DFT results

## YInF6(010) slab in P21/m, monoclinic
band alignment (HSE06, as a correction to r2SCAN+rVV10) results
minimum band offset relative to GaAs (HSE06): -0.05 eV
conduction-band discontinuity with respect to GaAs (HSE06 hybrid functional, lowest-energy surface): -0.05 eV
hybrid-functional (HSE06) hole barrier ΔEv from GaAs for the most stable surface: 5.65 eV